Calculated properties

the gas-phase dissociative ionization e⁻ + Te(SMe)2 → Te(SMe)⁺ + SMe + 2 e⁻
functional: CCSD(T)//ωB97X-D3(BJ)
remark: not checked against measurements; a ground state's spin is unsure
thermochemical threshold energy at 0 K: 10.31 eV

loss of Cl⁻ from SF4Cl on gas-phase electron attachment to leave neutral SF4
functional: r2SCAN-D4//ωB97X-D3(BJ)
remark: not checked against measurements
thermochemical threshold energy at 0 K: -2.98 eV

the gas-phase ion-pair formation e⁻ + GaCl3(PMe3) → GaCl2(PMe3)⁺ + Cl⁻ + e⁻
functional: B2GP-PLYP-D3(BJ)//ωB97X-D3(BJ)
remark: not checked against measurements
thermochemical threshold energy at 0 K: 6.92 eV

gas-phase ion-pair formation e⁻ + InMe2(GeH3) → InMe2⁺ + GeH3⁻ + e⁻
functional: CCSD(T)//ωB97X-D3(BJ)
remark: not checked against measurements
thermochemical threshold energy at 0 K: 6.89 eV

the gas-phase dissociative ionization e⁻ + CF2Cl2 → CF2Cl⁺ + Cl + 2 e⁻
functional: ωB97M-V//ωB97X-D3(BJ)
thermochemical threshold energy at 0 K: 11.89 eV

gas-phase dissociative electron attachment e⁻ + Ni(CO)(PMe3) → Ni(CO)⁻ + PMe3
functional: ωB97M-V//ωB97X-D3(BJ)
remark: not checked against measurements
thermochemical threshold energy at 0 K: 1.43 eV

dissociative electron ionisation of an isolated GeHFCl molecule into GeFCl⁺, atomic hydrogen and 2 outgoing electrons
functional: CCSD(T)//ωB97X-D3(BJ)
remark: not checked against measurements
thermochemical threshold energy at 0 K: 11.92 eV

the gas-phase ion-pair formation e⁻ + Ni(C2H4)(CO) → Ni(C2H4)⁻ + CO⁺ + e⁻
functional: PBE0-D3(BJ)//ωB97X-D3(BJ)
remark: not checked against measurements; the double hybrid and the other functionals disagree
thermochemical threshold energy at 0 K: 15.76 eV

O-loss channel forming La(OH)⁻ in DEA to gaseous LaO(OH)
functional: B2GP-PLYP-D3(BJ)//ωB97X-D3(BJ)
remark: not checked against measurements; spin-contaminated
thermochemical threshold energy at 0 K: 6.76 eV

the gas-phase dissociative electron attachment e⁻ + Rh(allyl)(CO)2 → Rh(CO)2 + allyl⁻
functional: PBE0-D3(BJ)//ωB97X-D3(BJ)
remark: not checked against measurements
thermochemical threshold energy at 0 K: 2.77 eV

loss of F⁻ from SiFBr2 on gas-phase electron attachment to leave neutral SiBr2
functional: ωB97M-V//ωB97X-D3(BJ)
remark: not checked against measurements
thermochemical threshold energy at 0 K: 1.17 eV

the gas-phase dissociative electron attachment e⁻ + CBr3I → CBr3 + I⁻
functional: B2GP-PLYP-D3(BJ)//ωB97X-D3(BJ)
remark: not checked against measurements
thermochemical threshold energy at 0 K: -1.23 eV

gas-phase dissociative electron attachment e⁻ + 4-MeC6H4NH2 → C7H8N⁻ (SMILES Cc1ccc([NH])cc1) + H, parent molecule: 4-methylaniline
functional: r2SCAN-D4//ωB97X-D3(BJ)
remark: not checked against measurements
thermochemical threshold energy at 0 K: 2.25 eV

the gas-phase ion-pair formation e⁻ + CoCl2(PH3) → CoCl(PH3)⁺ + Cl⁻ + e⁻
functional: ωB97M-V//ωB97X-D3(BJ)
remark: not checked against measurements
thermochemical threshold energy at 0 K: 7.54 eV

electron-impact ion-pair formation from gas-phase WOCl4(OH2) producing WOCl4⁻ and H2O⁺
functional: PBE0-D3(BJ)//ωB97X-D3(BJ)
remark: not checked against measurements
thermochemical threshold energy at 0 K: 9.41 eV

the gas-phase ion-pair formation e⁻ + Sn(hmds)2 → Sn(hmds)⁺ + hmds⁻ + e⁻, hmds: bis(trimethylsilyl)amido
functional: B2GP-PLYP-D3(BJ)//ωB97X-D3(BJ)
remark: not checked against measurements
thermochemical threshold energy at 0 K: 6.56 eV

electron attachment to an isolated B(NCO)3 molecule with dissociation into neutral B(NCO)2 and the NCO⁻ anion
functional: ωB97M-V//ωB97X-D3(BJ)
remark: not checked against measurements
thermochemical threshold energy at 0 K: 2.22 eV

dissociative electron ionisation of isolated CF3OCH3 (products: CF3, rearranged OCH3⁺, 2 e⁻), parent molecule: methyl trifluoromethyl ether
functional: CCSD(T)//ωB97X-D3(BJ)
thermochemical threshold energy at 0 K: 11.65 eV

gas-phase electron-impact dissociative ionization e + GeCl2(OH) → GeCl2⁺ + OH + 2e
functional: ωB97M-V//ωB97X-D3(BJ)
remark: not checked against measurements
thermochemical threshold energy at 0 K: 12.26 eV

the gas-phase ion-pair formation e⁻ + GaMe(OSiMe3) → GaMe⁺ + OSiMe3⁻ + e⁻
functional: B2GP-PLYP-D3(BJ)//ωB97X-D3(BJ)
remark: not checked against measurements
thermochemical threshold energy at 0 K: 8.04 eV

the gas-phase dissociative electron attachment e⁻ + SiCl3(OSiMe3) → SiCl3⁻ + OSiMe3
functional: PBE0-D3(BJ)//ωB97X-D3(BJ)
remark: not checked against measurements
thermochemical threshold energy at 0 K: 2.83 eV

OH⁺ + BF + 2e⁻ fragmentation channel of gas-phase BF(OH) under electron impact
functional: ωB97M-V//ωB97X-D3(BJ)
remark: not checked against measurements
thermochemical threshold energy at 0 K: 16.89 eV

the gas-phase ion-pair formation e⁻ + TiF(OH) → TiF⁺ + OH⁻ + e⁻
functional: ωB97M-V//ωB97X-D3(BJ)
remark: not checked against measurements
thermochemical threshold energy at 0 K: 10.31 eV

Cl⁻ formation from gaseous RuCl(CO)4 by electron-induced ion-pair dissociation, leaving Ru(CO)4⁺
functional: ωB97M-V//ωB97X-D3(BJ)
remark: not checked against measurements
thermochemical threshold energy at 0 K: 6.50 eV